DFT results

Task: estimate the r2SCAN result for Ba1 In2 Mg3 (C2/m).
Answer: mean Bader charge on barium atoms 1.22 e, mean Bader charge on magnesium atoms 1.20 e and mean Bader charge on indium atoms -2.41 e

Task: estimate the HSE06 result for Li1 Na1 Po1 (Pnma).
Answer: calculated minimum direct energy gap 1.95 eV, calculated band gap with SOC 1.19 eV and calculated min. direct gap (incl. SOC) 1.19 eV

Q: What does r2SCAN give for natrochalcite-type RbCu$_{2}$H$_{3}$Se$_{2}$O$_{10}$?
A: The H–O nearest-neighbor distance is 0.97 Å, the Se–O nearest-neighbor distance is 1.62 Å, the Cu–O nearest-neighbor distance is 1.93 Å and the Rb–O nearest-neighbor distance is 2.83 Å.

Q: What does r²SCAN+rVV10 give for Cs3RbPu2Br9 (C2/m)?
A: The net spin moment is 0.0 μ_B/atom.